Simulation summary

Compound & System & Method & Remark & Result \\
\hline
thermal ALD of TiAl on Al-terminated γ-TiAl(110) from Ti(CH3CH(CH3)O)4, then Al(C2H5)3 & doses: 10 Pa for 2 s then 100 Pa for 10 s, with 5 s purges & a mean-field microkinetic model on optB88-vdW//rev-vdW-DF2 (worse than guessing on published processes) & this model missed its lab check; the model has no sink for the precursor's carbon, so any that stays limits growth; saturation is unsure, as dense layers rebuild the surface; no growth of TiAl, with solid TiC favoured; that may be false, as this functional puts deposition too far uphill; the co-reactant alone keeps depositing its own metal & net Al growth per cycle (300 °C) 0.00 atoms/nm²; net Ti growth per cycle (300 °C) 0.00 atoms/nm² \\
RuAl thermal ALD with alternating RuF5 and Al(CH3)3 pulses, RuF5 first, on Al-terminated RuAl(100) & doses: 10 Pa for 2 s then 100 Pa for 10 s, with 5 s purges & a mean-field microkinetic model on RPBE//rev-vdW-DF2 (worse than guessing on published processes) & this model missed its lab check; saturation is unsure, as dense layers rebuild the surface; no growth of RuAl, with solid C favoured; that may be false, as this functional puts deposition too far uphill & net Al growth per cycle (200 °C) 0.00 atoms/nm²; net Ru growth per cycle (200 °C) 0.00 atoms/nm² \\
CoAl atomic layer deposition (thermal, dose order CoCp(CO)2, Al(CH3)3, H2, starting surface Al/Co-terminated CoAl(110)) & doses: 10 Pa for 2 s then 100 Pa for 10 s then 100 Pa for 10 s, with 5 s purges & a mean-field microkinetic model on RPBE//rev-vdW-DF2 (worse than guessing on published processes) & this model missed its lab check; the model has no sink for the precursor's carbon, so any that stays limits growth; self-limited growth, off the film's composition, with solid C favoured & net Al growth per cycle (400 °C) 3.0 atoms/nm²; net Co growth per cycle (400 °C) 0.63 atoms/nm² \\
Al3Ti ALD (thermal, substrate: Al-terminated Al3Ti(110), pulse 1: TiBr4, pulse 2: AlH3(N(CH3)3)) & doses: 10 Pa for 2 s then 100 Pa for 10 s, with 5 s purges & a mean-field microkinetic model on r2SCAN+rVV10//rev-vdW-DF2 (worse than guessing on published processes) & this model missed its lab check; some by-products' volatility is assumed; saturation is unsure, as dense layers rebuild the surface; the cycles deposit an excess of the co-reactant's metal; the amount may depend on the film's assumed reach; the co-reactant alone keeps depositing its own metal & net Al growth per cycle (400 °C) 20000 atoms/nm²; net Ti growth per cycle (400 °C) 0.00 atoms/nm² \\
thermal ALD of RhAl on Al/Rh-terminated RhAl(110) from Rh(CH2CHCH2)(CO)2, then Al(CH3CH(CH2)CH3)3 & doses: 10 Pa for 2 s then 100 Pa for 10 s, with 5 s purges & a mean-field microkinetic model on optB88-vdW//rev-vdW-DF2 (worse than guessing on published processes) & this model missed its lab check; the model has no sink for the precursor's carbon, so any that stays limits growth; no growth of RhAl, with solid C favoured; that may be false, as this functional puts deposition too far uphill; not yet steady & net Al growth per cycle (100 °C) 0.013 atoms/nm²; net Rh growth per cycle (100 °C) 0.026 atoms/nm² \\
thermal ALD of CuAl2 on Al-terminated θ-CuAl2(001) from Cu(hfac)(vtms), then Al(CH3)3, then H2 & doses: 10 Pa for 2 s then 100 Pa for 10 s then 100 Pa for 10 s, with 5 s purges, hfac: hexafluoroacetylacetonate, vtms: vinyltrimethylsilane, SiC5H12 & a mean-field microkinetic model on optB88-vdW//rev-vdW-DF2 (worse than guessing on published processes) & this model missed its lab check; the model has no sink for the precursor's carbon, so any that stays limits growth; saturation is unsure, as dense layers rebuild the surface; the cycles deposit an excess of the co-reactant's metal, with solid C favoured; the co-reactant alone keeps depositing its own metal & net Al growth per cycle (400 °C) 2.8 atoms/nm²; net Cu growth per cycle (400 °C) 0.0070 atoms/nm² \\
thermal ALD of Al3Sc on Al/Sc-terminated Al3Sc(111) from Sc(Me-amd)Cp2, then AlCl3, then H2 & doses: 10 Pa for 2 s then 100 Pa for 10 s then 100 Pa for 10 s, with 5 s purges, Me-amd: N,N'-dimethylacetamidinate & a mean-field microkinetic model on RPBE//rev-vdW-DF2 (worse than guessing on published processes) & this model missed its lab check; the model has no sink for the precursor's carbon, so any that stays limits growth; saturation is unsure, as dense layers rebuild the surface; no growth of Al3Sc, with solid ScCl3 favoured; that may be false, as this functional puts deposition too far uphill & net Al growth per cycle (100 °C) -0.17 atoms/nm²; net Sc growth per cycle (100 °C) -0.056 atoms/nm² \\
thermal ALD of Al3Ta on Al-terminated Al3Ta(110) from Ta((CH3)3CN)(N(CH3)2)3, then Al(CH3)3, then H2 & doses: 10 Pa for 2 s then 100 Pa for 10 s then 100 Pa for 10 s, with 5 s purges & a mean-field microkinetic model on rev-vdW-DF2 (worse than guessing on published processes) & this model missed its lab check; growth from the precursor alone may be false; the model has no sink for the precursor's carbon, so any that stays limits growth; no growth of Al3Ta, with solid TaC favoured; that may be false, as this functional puts deposition too far uphill & net Al growth per cycle (100 °C) 0.00 atoms/nm²; net Ta growth per cycle (100 °C) 0.00 atoms/nm² \\
thermal ALD of IrAl on Al/Ir-terminated IrAl(110) from Ir(acac)(CO)2, then Al(N(CH3)2)3, then H2 & doses: 10 Pa for 2 s then 100 Pa for 10 s then 100 Pa for 10 s, with 5 s purges, acac: acetylacetonate & a mean-field microkinetic model on r2SCAN+rVV10//rev-vdW-DF2 (worse than guessing on published processes) & this model missed its lab check; growth from the precursor alone may be false; the model has no sink for the precursor's carbon, so any that stays limits growth; no growth of IrAl, with solid Al2O3 favoured; that may be false, as this functional puts deposition too far uphill; the cycles swing, perhaps falsely, and their mean is taken & net Al growth per cycle (300 °C) 0.073 atoms/nm²; net Ir growth per cycle (300 °C) 0.097 atoms/nm² \\
thermal ALD of NiAl on Al/Ni-terminated NiAl(110) from Ni(PF3)4, then Al(CH3)3 & doses: 10 Pa for 2 s then 100 Pa for 10 s, with 5 s purges & a mean-field microkinetic model on RPBE//rev-vdW-DF2 (worse than guessing on published processes) & this model missed its lab check; saturation is unsure, as dense layers rebuild the surface; the cycles deposit an excess of the co-reactant's metal, with solid C favoured; the co-reactant alone keeps depositing its own metal & net Al growth per cycle (400 °C) 1.2 atoms/nm²; net Ni growth per cycle (400 °C) 0.00 atoms/nm² \\